Calculated properties

At the DFT (LDA) level, a CuInP2S6-type monolayer of CuInP2S6 at the transition state of uniform polarization reversal (the polar form is taken with its dipole pointing up, doped by two symmetric gates, carriers at 300 K, atoms held fixed) (remark: not checked against measurements) shows an electronic free energy relative to its polar form with 10×10¹³ holes per cm² of 38.52 meV per 10-atom cell, an electronic free energy relative to its polar form with 3×10¹³ holes per cm² of 157.02 meV per 10-atom cell, an electronic free energy relative to its polar form with 1×10¹³ holes per cm² of 195.11 meV per 10-atom cell, an electronic free energy relative to its polar form with no carriers of 214.53 meV per 10-atom cell, an electronic free energy relative to its polar form with 1×10¹³ electrons per cm² of 211.27 meV per 10-atom cell and an electronic free energy relative to its polar form with 3×10¹³ electrons per cm² of 202.02 meV per 10-atom cell.